DFT results

## Zr2TiC3 (I4/mmm), neutral H at an interstitial site, 30-atom cell, from the pure elements
DFT (PBEsol) results
formation energy: 0.39 eV

## LiSeAsS (Cm), (0 1 0)-oriented surface, 13.2 Å film
DFT (PBEsol) results
electron affinity: 4.57 eV

## monoclinic ZnWO4, substitutional Fe impurity at the W site, 1 in 4
r²SCAN+rVV10 results
net spin moment of the cell: 2.016 μB
largest spin moment on one atom: 1.962 μB

## NiRh2S4 (I4_1/amd), substitutional P impurity at the S site, 1 in 16
DFT (PBEsol) results
substitution energy: 0.23 eV

## AuPb3 (I-42m)
MN15-L results
density of states within about 0.4 eV of the Fermi level: 0.470 states/eV per atom

## In5NAs3Sb (R3m)
r²SCAN+SOC results
remark: doubtful: it includes the strain energy of another functional's geometry
formation energy: -0.12 eV/atom

## B1 InAs, substitutional Au impurity at the In site, 1 in 27
optPBE-vdW results
remark: doubtful
density of states within about 0.4 eV of the Fermi level: 0.473 states/eV per atom

## ZnAl (P4/nmm), neutral Al-site vacancy, 32-atom cell
DFT-LDA results
remark: doubtful
density of states within about 0.4 eV of the Fermi level: 0.357 states/eV per atom

## Mg2BN2Br, slab model of the (010) surface, about 10 Å thick
HSE06 hybrid DFT results
electron affinity: 2.50 eV

## AuAg4In (P3m1)
DFT (PBEsol) results
formation energy: 0.01 eV/atom

## LaAuN (P4/nmm)
r2SCAN meta-GGA results
density of states within about 0.2 eV of the Fermi level: 0.272 states/eV per atom

## Y2Ni3TiGe4 (C222)
rev-vdW-DF2 results
density of states within about 0.4 eV of the Fermi level: 0.522 states/eV per atom